## non-crystalline SiBCN with 8 atom % H (represented by Si₂₈B₂₄N₅₄C₈H₁₀), reaction B-N + NH3 → B-NH2 + H-N of one molecule with one B-N bond, at one 1.48 Å bond picked for a low transition state, with the attacked B bonded to 2 N and 1 C, and the leaving N to 2 B and 1 Si at angles of 102° and 112° to the bond, with the molecule beside it, before it reacts
r²SCAN+rVV10 results
remark: the glass is a bond-switching model
partial charge of the attacked boron from Bader analysis: 2.19 e
Bader charge on the leaving N atom: -2.26 e
Bader charge of the nitrogen from the molecule: -1.36 e
partial charge (Bader) on the transferred H: 0.46 e